Calculated properties

4H-SiC in P63mc, P on C's site next to interstitial C, on the quasi-cubic site of C, net spin 0 μB at charge +3 and 1 μB at charge +2, in a metastable form at charge +3
functional: HISS
remark: it has rearranged away from the named sites; the pair isn't bound at some charges; this method missed its lab check
transition level above valence band (+3/+2): 0.60 eV
transition level below conduction band (+3/+2): 3.08 eV

sapphire (Al2O3), Si atom occupying an O lattice site (SiO)
functional: DD-RSH-CAM
remark: the host's gap may be too wide
transition level above valence band (+3/+1): 6.14 eV
transition level below conduction band (+3/+1): 3.85 eV

monoclinic HfO2 in P21/c, vacancy of Hf next to a vacancy of O, on the O site with 3 Hf neighbours at a mean 2.08 Å, net spin 1 μB at charge +1 and 0 μB at charge 0
functional: HSE06
transition level above valence band (+1/0): 1.44 eV
transition level below conduction band (+1/0): 4.28 eV